{"compound": "Ti3TaCoAl5", "space_group": "P4mm", "system": "(110) surface, 7.9 Å film", "method": "r2SCAN+rVV10", "remark": "doubtful: it includes the strain energy of another functional's geometry", "surface formation energy [J m⁻²]": 2.08}
{"compound": "SnGe4S2Te3", "space_group": "Cm", "method": "hybrid DFT (HSE06)", "calculated widest band gap in the vicinity of the Fermi level [eV]": 0.654, "calculated HOMO-LUMO energy gap ΔEHL [eV]": 0.654}